Simulation summary

| Compound | System | Theory | Remark | Fraction of reflected electrons that keep their in-plane wavevector | Fraction of electrons reflected into another band |
|---|---|---|---|---|---|
| silicon-terminated CoSi2(111) (C1, CaF2 prototype) carrying one chemisorbed or physisorbed Ti atom per cell | terminated with the top layer 0.77 Å above the next ((Co)) layer, surface cell area 147 Å² | r²SCAN | not checked against measurements | 0.67 | 0.47 |
| Mo(211) (bcc) + 8.2 at./nm² N (random deposition + anneal) | configurational average (2 samples), supercell area A = 146 Å² | r²SCAN | not checked against measurements | 0.30 | 0.45 |